Calculated properties

Within RPBE//rev-vdW-DF2, dissociation of adsorbed CH3N(CH)CCHN(CH2)CH2 into adsorbed CH3N(C)CCHN(CH2)CH2 and an adsorbed H atom on Ni-terminated δ-Ni2Si(100) (axes b < a < c) is found to have an activation barrier from the adsorbed reactant of 0.99 eV.
Mo (bcc) sigma-5 (210)[001] symmetric tilt boundary containing Ag (substituting for Mo on the boundary plane, one solute atom per 0.89 nm²) was studied in r2SCAN (remark: this method missed its lab check), where its segregation energy from a substitutional site in bulk Mo (negative if bound) equals -0.64 eV.
Within r2SCAN+rVV10, calcium- and silicon-codoped wurtzite AlN, with 4.17% and 4.17% of cation sites occupied, respectively (stress-free, one quasi-random Al44Ca2Si2N48 cell, single domain) is found to have a clamped-ion piezoelectric constant e33 of -0.44 C/m², an internal-strain part of the piezoelectric constant e33 of 1.92 C/m² and a clamped-ion elastic constant C33 of 462 GPa.
Within rev-vdW-DF2, CH2CCH adsorbed on RhAl(110) exposing both Al and Rh atoms is found to have a shortest bond from adsorbate C to surface Rh of 2.06 Å, a shortest bond from adsorbate C to surface Al of 2.29 Å, a longest C-H bond length within the adsorbate of 1.10 Å and a longest C-C bond length within the adsorbate of 1.41 Å.